Q: What does r²SCAN give for an O atom (bonded to 3 In and 1 Zn; 2.67 Å from the defect) at an O vacancy holding two H (charge +2; as one H on metal and a hydroxyl; the missing O was bonded to 3 In and 1 Ga; nearest metals Ga at 1.9 Å, In at 2.3 Å, In at 2.4 Å, In at 2.6 Å and In at 3.5 Å) in InGaZnO4 (amorphous, low density, 5.53 g/cm³) (remark: such values missed their lab check; a learned potential made the glass; includes a lasting rearrangement of the glass)?
A: The quadrupole coupling C_Q of ¹⁷O is 3.52 MHz and the field-gradient asymmetry η is 0.33.